At the r2SCAN+D4 level, Mo6HfS14Cl12 in C2/m, monoclinic shows a net spin moment of 0.00 Bohr magnetons per atom.
According to r2SCAN+rVV10, TaSe2 in C2/m has a net spin moment of 0.00 Bohr magnetons per atom.
At the HSEsol level, PbAs2O6 in P-31m, trigonal shows a net spin moment of 0.00 Bohr magnetons per atom.
According to r2SCAN, BaYAgTe3 in Cmcm has a net spin moment of 0.00 Bohr magnetons per atom.
According to r2SCAN, GaCd4MgLi7Ge3O16 in P1, triclinic has a net spin moment of 0.00 Bohr magnetons per atom.
According to r2SCAN+rVV10, Sn3Ca4Te7 in I4/mmm, tetragonal has a net spin moment of 0.00 Bohr magnetons per atom.
At the r2SCAN level, Pt2SbTe3 in R-3, rhombohedral shows a net spin moment of 0.00 Bohr magnetons per atom.
At the r2SCAN level, HgCuAgSiSe4 in I-4, tetragonal shows a net spin moment of 0.00 Bohr magnetons per atom.
According to PBEsol, Hf3Sc2 in Cmcm, orthorhombic has a net spin moment of 0.00 Bohr magnetons per atom.
According to r2SCAN, RuNiSc2 in Fm-3m, cubic (remark: the magnetic order is undecided) has a net spin moment of 0.04 Bohr magnetons per atom.
According to r2SCAN, MgCuKTe2 in P3m1, trigonal has a net spin moment of 0.00 Bohr magnetons per atom.
According to r2SCAN+U, zirconium titanate in C2/c, monoclinic has a net spin moment of 0.00 Bohr magnetons per atom.
According to r2SCAN, Cr2Ca3Sr2O7 in Immm, orthorhombic has a net spin moment of 0.00 Bohr magnetons per atom.
At the r2SCAN level, AcPd2Pb in Pmma shows a net spin moment of 0.00 Bohr magnetons per atom.
According to r2SCAN, Sn15MoGe31Si16N in P1, triclinic (remark: the magnetic order is undecided) has a net spin moment of 0.03 Bohr magnetons per atom.
At the r2SCAN level, Zr2B2C in R-3m, rhombohedral shows a net spin moment of 0.00 Bohr magnetons per atom.